Ca2ZnN2 in I4/mmm, holes by HSE06 + spin-orbit coupling → thermoelectric power at room temperature and a carrier density of 1e+18 cm⁻³ 574 uV/K, thermoelectric power at room temperature and a carrier density of 1e+19 cm⁻³ 378 uV/K, thermoelectric power at room temperature and a carrier density of 1e+20 cm⁻³ 196 uV/K, thermoelectric power at room temperature and a carrier density of 1e+21 cm⁻³ 64 uV/K
Cd4 Se3 Te1 in Pmm2, electrons as charge carriers by HSE06 + spin-orbit coupling → thermoelectric power at 600 K and a carrier density of 1e+18 cm⁻³ -302 uV/K, thermoelectric power at 600 K and a carrier density of 1e+19 cm⁻³ -131 uV/K
Mg2B24C in P-4n2 by r2SCAN meta-GGA → vibrational free energy F_vib at T = 50 K 128 meV atom⁻¹, vibrational free energy F_vib at T = 100 K 127 meV atom⁻¹, vibrational free energy F_vib at T = 200 K 126 meV atom⁻¹, vibrational free energy F_vib at T = 298 K 121 meV atom⁻¹, vibrational free energy F_vib at T = 600 K 84 meV atom⁻¹, vibrational free energy F_vib at T = 1000 K -12 meV atom⁻¹
cristobalite-like GeSe2 in I-42d by r2SCAN+rVV10 → compressive thermal stress along a per unit temperature rise in a fixed cell at room temperature 0.76 MPa/K, thermal pressure coefficient along the b axis at room temperature 0.76 MPa/K, thermal pressure slope ∂Pth/∂T along c at room temperature 0.96 MPa/K
As2 Ba1 Pt1 in Cmcm by r2SCAN meta-GGA → max. phonon frequency 217 cm⁻¹
Cr2 O8 Sc1 Y1 in F222 by r2SCAN+U → average Y vibrational frequency ωav 188 cm⁻¹, average Sc vibrational frequency ωav 202 cm⁻¹, average Cr vibrational frequency ωav 398 cm⁻¹, average O vibrational frequency ωav 415 cm⁻¹
H3 K1 N1 O3 P1 in P2₁/c, free holes by r2SCAN + spin-orbit coupling (remark: The holes are so heavy that they may hop rather than move in bands, which the calculation assumes) → thermoelectric power at room temperature and a carrier density of 1e+18 cm⁻³ 802 uV/K, thermoelectric power at room temperature and a carrier density of 1e+19 cm⁻³ 603 uV/K, thermoelectric power at room temperature and a carrier density of 1e+20 cm⁻³ 405 uV/K, thermoelectric power at room temperature and a carrier density of 1e+21 cm⁻³ 210 uV/K
Ac3 Cs1 F10 in Fm3̄m by r2SCAN meta-GGA → average Cs vibrational frequency ωav 50 cm⁻¹, average Ac vibrational frequency ωav 110 cm⁻¹, average F vibrational frequency ωav 223 cm⁻¹